Within DFT (r2SCAN), Sn2S3Se in P3m1 (remark: doubtful: it includes the strain energy of another functional's geometry) is found to have a formation energy per atom of -0.48 eV per atom.
Al3GaP4 in P-43m was studied in DFT-PBE, where its formation energy per atom equals -0.58 eV per atom.
Re$_2$S$_2$SeTe in P3m1 was studied in PBE+D3(BJ), where its formation energy per atom equals -0.15 eV per atom.
Within DFT-PBEsol, ReTaAs$_3$ in Cm is found to have a formation energy per atom of -0.25 eV per atom.
Ga$_2$AlP$_3$ in C222 was studied in DFT-PBE, where its formation energy per atom equals -0.49 eV per atom.
Within DFT (r2SCAN), LiTiWO$_5$ in Amm2 (remark: doubtful: it includes the strain energy of another functional's geometry) is found to have a formation energy per atom of -2.65 eV per atom.
ordered InTe$_{0.5}$Se$_{0.5}$ in P4/mmm was studied in TPSS (remark: doubtful: it includes the strain energy of another functional's geometry), where its formation energy per atom equals -0.19 eV per atom.
Within DFT (r2SCAN), PbSi$_2$Ge$_3$ in I$\bar{4}$m2 is found to have a formation energy per atom of 0.16 eV per atom.
Within DFT (LDA), RuWTi$_2$O$_8$ in Cm is found to have a formation energy per atom of -2.64 eV per atom.
WMoGeSi$_3$ in Amm2 was studied in WC, where its formation energy per atom equals -0.37 eV per atom.
Within DFT-PBE, Ge5Sn in P-62m is found to have a formation energy per atom of 0.04 eV per atom.
CdZn3O4 in P3m1 was studied in MACE-MPA-0 (machine-learned potential), where its formation energy per atom equals -1.43 eV per atom.
PdAgSn$_8$ in C222 was studied in DFT-PBE (remark: doubtful: it includes the strain energy of another functional's geometry), where its formation energy per atom equals -0.08 eV per atom.
Zr2CN in P4/mmm (P4/mmm order with 22% unlike pairs) was studied in DFT-PBE, where its formation energy per atom equals -1.37 eV per atom.
Within DFT (LDA), In$_3$P$_2$As in Pmm2 (remark: doubtful: it includes the strain energy of another functional's geometry) is found to have a formation energy per atom of -0.21 eV per atom.
Within DFT-PBEsol, Li2NiCuO4 in I-4m2 is found to have a formation energy per atom of -1.27 eV per atom.